Compound & System & Functional & Ti–Br distance (bond broken in the reaction) [Å] & MBO(Ti–Br) for the bond broken during the reaction & Titanium–silicon distance for the bond that the reaction forms [Å] & Mayer bond order of the new Ti–Si bond made by the reaction & Silicon–bromine distance for the bond that the reaction forms [Å] & Mayer bond order of the new Si–Br bond made by the reaction \\
\hline
the reactant complex of the gas-phase insertion TiBr4 + SiHCl → Ti(SiHBrCl)Br3 & singlet & ωB97X-D3(BJ) & 2.47 & 0.77 & 3.12 & 0.27 & 2.46 & 0.65 \\